Calculated properties

Formula  Case  Functional  Remark  Arsenic 3d5/2 core-electron binding energy shift (ΔCEBE) from the same level in the substrate [eV]
clean GaAs(110)  surface As atom (bonded to Ga, and to F and Cl of the adsorbate; 2.0 Å above the adsorbate-free surface's top heavy atom) beside reacted ClF3 (split into Cl (on As), F (on As) and 2 × F (on Ga)), surface concentration Γ = 0.74 nm⁻²  PBEsol ΔSCF on r2SCAN+rVV10 geometries  its lab check passed, but had no case like this; other products may be lower  2.00
clean In0.5Ga0.5As(110)  surface As atom (bonded to Ga and In, and to O of the adsorbate; 1.1 Å above the adsorbate-free surface's top heavy atom) beside intact adsorbed O2, surface concentration Γ = 0.69 nm⁻²  HSE06 ΔSCF on r2SCAN+rVV10 geometries  its lab check passed, but had no case like this; the alloy is an ordered stand-in; a bond of the surface opens  0.79